DFT results

At the hybrid DFT (HSE06) level, RhNiO2 (space group Pmmm) shows a calculated energy band gap of 0.00 eV.
At the DFT (r2SCAN) level, Cu3Ag (space group P21/m) shows a worst-axis ρ0λ of 8.35 ×10⁻¹⁶ Ω m².